First-principles data

According to transition-state theory on HSE06-D3(BJ)//r2SCAN+rVV10, the reaction N-H* + Si3H8 → N-SiH(SiH3)2* + H2 on a-Si₃N₄ with 4.3 NH₂/nm² and 4.3 NH/nm² (10 Pa gas pressure, 1.16 nm² cell) (remark: r2SCAN+rVV10 missed its lab check on sticking probabilities; a higher saddle may lie on the way; a lower path may exist; its edge-sharing tetrahedra may be unusually reactive; one patch of a glass that a learned potential made; the slab has a lower form; with estimated vibrations) has a decadic logarithm of the rate coefficient in s⁻¹ for reaction out of the adsorbed state at 250 °C of -1.3.

According to rev-vdW-DF2, the reaction SiH2Br* → SiHBr* + H* on Si-terminated tetragonal WSi2(112) (remark: not checked against measurements; the surface itself rearranges) has a reaction energy for separately adsorbed reactants and products of -0.42 eV.

According to r2SCAN+rVV10, a surface Ru atom (bonded to 6 Al and 4 Ru, and to Cl and Al of the adsorbate; 0.1 Å above the adsorbate-free surface's top heavy atom) beside intact adsorbed AlMe2Cl on pristine RuAl(110) (at a coverage of 1.00/nm²) (remark: at best metastable, as a reacted form is lower) has a Ru-Al bond length (min) of 2.56 angstrom, a longest Ru–Al bond of 2.66 angstrom, a Ru-Ru bond length (min) of 2.91 angstrom, a length of the longest ruthenium–ruthenium bond of 3.09 angstrom, a d(Ru–Cl_ads) of 2.56 angstrom and a d(Ru–Al_ads) of 2.69 angstrom.

At the DFT-PBEsol level, Hf₀.₅Zr₀.₅O₂ in the polar orthorhombic Pca2_1 structure with La replacing 6.25% and Si replacing 3.12% of the cations, charge-balanced by vacancies on 1.56% of the O sites (σ = 0, single SQS configuration, Zr₁₅Hf₁₄La₂SiO₆₃) (remark: not checked against measurements) shows a unit-cell parameter a of 5.263 angstrom, a unit-cell dimension along the b axis of 5.068 angstrom and a lattice constant c of 5.123 angstrom.

According to optB88-vdW//r2SCAN+rVV10, the reaction [C2H3O2]* + HfCp(NMe2)3 → NMe2* + [C2H3O2]Hf(C5H5)(NMe2)2 (HfCp(NMe2)3 = (cyclopentadienyl)tris(dimethylamido)hafnium) at a full inhibitor layer of acetic acid (bound by AcOH + OH* → C2H3O2* + H2O; 3.4 per nm²) on non-crystalline SiO₂ with 4.1 surface OH groups per square nanometer (simulation cell cross-section 1.45 nm²) (remark: not checked against measurements; one patch of a glass that a learned potential made; the separated products may be too high; the slab has a lower form) has a reaction energy from the separated reactants to the separated products of -0.42 eV.

According to DFT-r2SCAN, a free-standing wire, 0.46 nm across and running along [100], of tetragonal molybdenum disilicide (MoSi₂) (space group I4/mmm, #139) (wire stoichiometry Mo₂Si₂, 4 atoms in the 1D unit cell) (remark: magnetic here, unlike the bulk, perhaps spuriously; functionals differ widely on its moments; another spin state competes) has a N(EF) of 0.265 states/(eV atom).

According to DFT (LDA), ZrO₂ (Pca2₁) (σ = 0) has a ⟨ε^S⟩, static relative permittivity of 24.5, a static dielectric constant along the long a axis at fixed strain of 21.3, a clamped static relative permittivity along b of 26.8 and a static k value along the polar c axis at fixed strain of 25.5.

At the rev-vdW-DF2 level, P-doped ferromagnetic Ni(100) (one Ni site substituted, 5.2 Å below the surface) (remark: this method missed its lab check on pure metals) shows an incorporation energy of P in place of Ni (P supplied by gaseous PH₃ minus 3/2 H₂, removed atom added to the ferromagnetic Ni crystal) of -1.31 eV.

At the r2SCAN on r2SCAN+rVV10 geometries level, a surface F atom (bonded to 2 Hf; level with the surface's top heavy atom; one of 4 alike) of fluorinated monoclinic HfO₂(001) with 7.6 × 10¹⁴ bridging F atoms/cm² (remark: one of several forms of this termination; the surface is metastable, as it has a lower form) shows an atoms-in-molecules (AIM) charge on F in the ground state of -0.74 e and a QTAIM charge of F in the presence of the core hole, including the hole's charge of 0.00 e.

At the a collision-limit estimate on ωB97M(2)//PBE0-D3(BJ) level, the gas-phase reaction BMe2(NEt2) → BMe2 + NEt2 (remark: not checked against measurements) shows a log10 of the upper limit to the high-pressure-limit rate constant (s⁻¹) at 200 °C of -37.1, a log10 of the upper limit to the high-pressure-limit rate constant (s⁻¹) at 300 °C of -27.1 and a log10 of the upper limit to the high-pressure-limit rate constant (s⁻¹) at 400 °C of -20.0.

At the DFT-r2SCAN level, Zn/Si co-substituted wurtzite GaN with cation-site fractions of 16.7% Zn and 16.7% Si ((0001) film, εxx = εyy = +2%, single SQS cell (Ga₃₂Zn₈Si₈N₄₈)) (remark: not checked against measurements) shows an open-circuit LA velocity along c, vL^D of 8.06 km s⁻¹.

According to r2SCAN+rVV10, the reaction Si-N + NH3 → Si-NH2 + H-N of one molecule with one Si-N bond in a-Si₂N₂O (for one 1.75 Å Si–N linkage taken as typical, its attacked Si starting with 4 bonds to N and its outgoing N with 3 to Si at 90° and 151° to the linkage, once the molecule has reacted) (remark: a learned potential made the glass) has an interatomic distance from the attacked Si center to the leaving-group N of 2.89 angstrom, a separation between the Si under attack and the incoming molecule's N of 1.67 angstrom, a distance between the attacking molecule's nitrogen and the transferring hydrogen of 2.43 angstrom and a distance d(N–H) between the leaving and transferred atoms of 1.02 angstrom.

At the ωB97X-D3(BJ) level, the product complex of the gas-phase reaction Si(CH3)3(N(CH3)2) + HOSiH2OSiH2OH → Si(CH3)3(OSiH2OSiH2OH) + HN(CH3)2 (singlet; path: proton relay through the neighboring OH; second reactant: a molecular model of a pair of neighbouring silanols; surface modeled: silica) shows an interatomic distance R(Si-N) for the bond cleaved during the reaction of 4.04 angstrom, a Mayer bond order of the Si–N bond broken in the reaction of 0.00, a H-O distance (shorter bond that the reaction breaks) of 3.03 Å, a H-O Mayer bond order (shorter bond that the reaction breaks) of 0.00, a H-O distance (longer bond that the reaction breaks) of 3.10 Å and a H-O Mayer bond order (longer bond that the reaction breaks) of 0.00.

At the DFT-PBEsol level, C substituting for Si at the coincidence interface of tetragonal MoSi2(110) with Si-terminated 3C-SiC(111) (one solute per 0.71 nm² of interface, lattice-matched at 4:9 surface cells with a 0.1° twist, mismatch strain of -2% and -2.3% taken up by SiC) (remark: the same calculation in r2SCAN missed its lab check; an idealized interface, with no sites tried inside the SiC; a lower, rearranged form isn't counted; includes a transfer of charge that parted faces wouldn't have) shows a Rice-Wang change in work of separation per solute atom, solute on the SiC fracture surface (negative if embrittling) of -0.43 eV.

At the HSE06 on r2SCAN geometries (VASP) level, Ar in an interstitial site at the intrinsic (111) stacking fault in cubic silicon (Si) (space group Fd3̄m, #227) (q = 0) (remark: not checked against measurements) shows a ΔE_seg, most favourable site in the fault, negative values favouring segregation of -1.677 eV.

According to RPBE ΔSCF on r2SCAN+rVV10 geometries, a surface O atom (bonded to H, and to Si of the adsorbate; 2.0 Å above the adsorbate-free surface's top heavy atom) beside reacted SiH2I2 (split into HISi (on Ir and O), OH (with O from the slab, with no bond to the surface) and I (on Ir)) on Ir(111), with a quarter layer of O in fcc hollows (2×2) (coverage 0.98 per nm²) (remark: its lab check passed, but had no case like this; other products may be lower) has a BE(O 1s) relative to the Fermi edge with single-line experimental calibration of 531.49 eV.

At the r2SCAN + T-matrix and Boltzmann transport level, ruthenium substituting for indium in indium(III) phosphide (InP) (q = +1, n_def = 1 × 10²⁰ cm⁻³, no scattering by free carriers) (remark: this method missed its lab check on dopants that give free carriers; the defect's scattering is probably a little low) shows a reduction in lattice thermal conductivity at 300 K of 47 % and an additional thermal resistivity at 300 K of 14 m K/kW.

According to r2SCAN+rVV10, tetrakis(dimethylamido)molybdenum adsorbed on a full inhibitor layer of butanethiol (bound by BuSH → C4H9S* + ½ H2; 5.6 per nm²), less one molecule per cell, on bare TiN(100) (1.78 nm² cell) (remark: not checked against measurements; its electronic state is in doubt; the reference layer relaxed to a lower form) has an energy change on adsorption of the intact molecule (negative if bound) of -0.67 eV.

At the binary-encounter-Bethe (BEB) theory on Hartree-Fock orbitals with an ωB97M-V threshold level, gaseous Sn(vinyl) (name: vinyltin) (remark: not checked against measurements) shows a Maxwellian electron-impact ionization rate coefficient at Te = 2 eV of 1.4e-15 m³/s, a Maxwellian electron-impact ionization rate coefficient at Te = 3 eV of 6.6e-15 m³/s, a Maxwellian electron-impact ionization rate coefficient at Te = 5 eV of 2.7e-14 m³/s and a Maxwellian electron-impact ionization rate coefficient at Te = 10 eV of 9.8e-14 m³/s.

According to rev-vdW-DF2, CH₂C(NH₂)NH₂ on Ni/Si-terminated NiSi(111) (remark: this method missed its lab check on binding energies) has a harmonic Gibbs free energy of adsorption at 10 Pa and 200 °C of -0.81 eV, a harmonic Gibbs free energy of adsorption at 10 Pa and 300 °C of -0.52 eV and a harmonic Gibbs free energy of adsorption at 10 Pa and 400 °C of -0.24 eV.

According to PBEsol on HSE06 geometries, interstitial H next to interstitial H in HfZrO4 (space group Pc) (polar orthorhombic phase, Hf and Zr in alternate (001) planes, charge -1, spin 1/2, about C1 symmetry) (remark: this charge is never the stable one) has a total hydrogen spin population of 0.27 electrons, a total hafnium spin population of 0.06 electrons, a total oxygen spin population of 0.22 electrons and a total zirconium spin population of 0.46 electrons.

At the DFT-r2SCAN level, a Zn atom (bonded to 4 O; 2.90 Å from the defect) at an O vacancy holding one H (charge +1; as H on metal; the missing O was bonded to 2 In and 1 Zn; nearest metals In at 2.0 Å, In at 2.1 Å, Zn at 2.2 Å, Zn at 3.1 Å and Ga at 3.2 Å) in amorphous InGaZnO₄ with a low mass density of 5.24 g cm⁻³ (remark: not checked against measurements; a learned potential made the glass; without the cell's charged background, about 0.2 eV higher per unit of positive charge; with the core hole its sign may differ) shows an initial-state Zn 1s core-level binding energy shift relative to the Zn average in the defect-free film of 0.20 eV and an initial-state Zn 1s core-level shift (CLS) from the same atom's binding energy in the pristine structure of 0.11 eV.

At the HSE06-D3(BJ)//r2SCAN+rVV10 level, the reaction Si2H6(g) → Si2H5* + H* (dissociative adsorption; Si2H5 goes to the P atom and H to the Si atom) at the two atoms of one dimer (bare Si and bare P) on clean (001) surface of silicon with 2×1 periodicity (periodic surface cell, 2.36 nm²) (remark: not checked against measurements; its electronic state is in doubt) shows an E_ads before reaction (negative = bound) of -0.74 eV and a reaction energy ΔE, separated reactants → product of -1.82 eV.

At the RPBE level, oxygen at an interstitial site in elemental silver (Ag) (lowest-energy structure on the migration pathway) (remark: a doubtful electronic state; the same calculation in PBEsol missed its lab check) shows a diagonal component of the isotropic elastic dipole tensor, P11 = P22 = P33 (positive for lattice expansion) of 7.2 eV.

At the r2SCAN+rVV10 level, gallium-doped rocksalt Zn₀.₆₇Mg₀.₃₃O, dopant site fraction 12.5%, compensating cation-vacancy site fraction 6.25% (σ = 0, single SQS configuration, Zn₂₃Mg₁₆Ga₆O₄₈) shows a volume per cation of 18.75 Å³.

According to DFT-r2SCAN, interstitial C at an asymmetric Σ75 (3 4̄ 0)/(2 1̄1 10) GB in fcc Rh, 52.2° (site 100 of 141, sorted from most to least stable with an ML potential, 0.92 solute atoms nm⁻²) (remark: not checked against measurements; it moved off that site as it relaxed) has an energy change on moving the solute from its most stable site in bulk Rh to this site (negative if bound) of -0.53 eV.

According to r2SCAN+rVV10, the (0001) face of hexagonal boron nitride (BN) (space group P6₃/mmc, #194) (layered hexagonal structure, 19.6 Å slab, relaxed in the 1×1 cell, cut between atomic planes 3.26 Å apart, with B and N outermost on both sides) (remark: may be a surface state) has an energy to raise an electron from the highest filled state to the vacuum level of 6.08 eV.

According to PBE0-D3(BJ), gaseous SiH2(SMe2) has a distance from the central Si to the ligand H atom of 1.530 angstrom, a distance from the central Si to the ligand S atom of 2.297 angstrom, an intrinsic atomic orbital charge on the central Si of -0.10 e and a Bader charge of the central Si atom of 1.35 e.

According to rev-vdW-DF2//r2SCAN+rVV10, the reaction Hf(NMe2)4 → C8H23HfN4* + H* (by C-H scission; Hf(NMe2)4 = tetrakis(dimethylamido)hafnium) at a full inhibitor layer of butylphosphonic acid (bound by BuPO3H2 → PC4H10O3* + ½ H2; 5.9 per nm²), less one molecule per cell, on bare molybdenum(110) (simulation cell cross-section 1.54 nm²) (remark: not checked against measurements; a structure isn't fully relaxed; from a constrained structure, not a true saddle; the inhibitors move aside, over an unknown barrier; the reference layer relaxed to a lower form) has a TS energy relative to separated reactants of 7.08 eV, an activation barrier relative to the adsorbed state of 7.57 eV and a ΔETS, inhibited minus uninhibited surface, each at its best site of 9.90 eV.

According to scalar-relativistic CCSD(T), the As–Cs pair (neutral atoms, isolated) (spin-polarized (unrestricted), lowest state found) (remark: unlike r2SCAN's) has a N↑ − N↓ at 0.7 Å separation of 0.00.

According to PBEsol + Boltzmann transport with a constant mean free path, tetragonal LaOsGe₃ (space group I4mm, #107) (after r2SCAN structural relaxation) (remark: the same calculation in r2SCAN missed its lab check) has an apparent carrier density 1/(e·abs(⟨RH⟩)) at 295 K of 9.83 ×10²² cm⁻³ and a Hall mobility at 295 K divided by the mean free path in nm of 0.322 cm² V⁻¹ s⁻¹.

At the r2SCAN ΔSCF level, a Ga atom (with a share of the trapped electrons; neighbours O at 1.89, 1.91 and 1.95 Å; nearest metal Ga at 2.48 Å; 3.94 Å from the defect) at interstitial H (charge -1; as a hydroxyl; nearest metals Ga at 2.3 Å, Zn at 2.4 Å, Ga at 2.5 Å, Ga at 2.6 Å and Ga at 2.7 Å) in amorphous Ga-Zn-O with Ga:Zn = 5:1 (remark: not checked against measurements; a learned potential made the glass; metals trap two of the electrons, and in HSE06 such forms are almost never as stable as charge +1; includes a lasting rearrangement of the glass; without the cell's charged background, about 0.2 eV higher per unit of positive charge) shows a core-electron binding energy shift ΔCEBE of Ga 2p from the Ga mean in the defect-free film of -0.45 eV.